DFT (PBEsol) predicts that Pt7SnSb2(100) surface in I4/mmm (t_film = 7.9 Å) has an E_surf of 1.4 J/m2.
r2SCAN meta-GGA predicts that Sc5Sb4Se(100) surface in Immm (t_film = 8.1 Å) has an E_surf of 1.1 J/m2.
PET-MAD-S 1.6 (machine-learned potential) gives the (001) surface of Pt8In in I4/mmm (3.9 Å film) an E_surf of 1.9 J/m2.
vdW-DF3-opt2 gives the (11-20) surface of MgPbF6 in R-3 (13.3 Å film) (remark: doubtful: it includes the strain energy of another functional's geometry) an E_surf of 0.7 J/m2.
r2SCAN meta-GGA gives the (010) surface of Sc2Pt2Ga3Al in Cm (6.3 Å film) an E_surf of 1.7 J/m2.
MEAM (force field) gives the (100) surface of MnCoNi2 in I4/mmm (3.5 Å film) an E_surf of 1.9 J/m2.
PBEsol+D3(BJ) gives the (001) surface of RbAu2PSe4 in I222 (13.1 Å film) (remark: doubtful: it includes the strain energy of another functional's geometry) an E_surf of 0.4 J/m2.
HISS predicts that GdO2(010) surface in C2/m (t_film = 3.9 Å) (remark: doubtful: it includes the strain energy of another functional's geometry) has an E_surf of 1.2 J/m2.
MACE-MPA-0 (machine-learned potential) gives CsCl-type ScZn(110) surface (t_film = 4.7 Å) an E_surf of 1.2 J/m2.
MS-PBEl predicts that Pt7Pd2(0001) surface in P-31m (t_film = 13.5 Å) (remark: doubtful: it includes the strain energy of another functional's geometry) has an E_surf of 1.6 J/m2.
HSE06 hybrid DFT gives the (010) surface of TlHfS2F in P21/m (7.3 Å film) an E_surf of 0.4 J/m2.
r2SCAN meta-GGA gives CoGeTe(001) surface in Pbca (t_film = 16.5 Å) an E_surf of 0.8 J/m2.
LDA+U predicts that ordered Mg0.4Zn0.6S0.6Te0.4(11-20) surface in R3m (t_film = 8.2 Å) (remark: doubtful: it includes the strain energy of another functional's geometry) has an E_surf of 0.5 J/m2.
DFT (PBEsol) gives Cs2HOCl(010) surface in P21/m (t_film = 9.3 Å) an E_surf of 0.2 J/m2.
HSE06 hybrid DFT gives the (11-20) surface of KCd2Zn2As3 in R-3m (10.5 Å film) an E_surf of 0.4 J/m2.
MACE-MPA-0 (machine-learned potential) predicts that the (100) surface of Ru3Rh in Imm2 (5.4 Å film) has an E_surf of 2.9 J/m2.